{"formula": "C6H3I3", "sg": "P2_12_12_1", "case": "at 3 GPa", "xc": "rVV10", "remark": "doubtful: two programs disagree under rVV10", "effective mass of electrons [m_0]": 1.23}
{"formula": "ZnWO4", "sg": "P2/c", "case": "-1% biaxial strain in the (010) plane", "xc": "r²SCAN", "effective mass of electrons [m_0]": 1.30}
{"formula": "ZnGeO3", "sg": "Pnma", "xc": "GGA-PBEsol", "effective mass of electrons [m_0]": 0.22}
{"formula": "MgPb3SnSe5", "sg": "R3m", "xc": "r²SCAN", "effective mass of electrons [m_0]": 0.24}
{"formula": "AgTaO3", "sg": "Pm-3m", "xc": "HSE", "remark": "doubtful", "effective mass of electrons [m_0]": 0.42}
{"formula": "C8H10N14O4", "sg": "P-1", "xc": "r2SCAN+D4", "remark": "doubtful", "effective mass of electrons [m_0]": 4.50}
{"formula": "B5PAs3Sb", "sg": "R3m", "xc": "TASK", "effective mass of electrons [m_0]": 0.30}
{"formula": "Sn2MgO3", "sg": "Pmn2_1", "case": "+2% biaxial strain in the (001) plane", "xc": "MVS", "effective mass of electrons [m_0]": 0.43}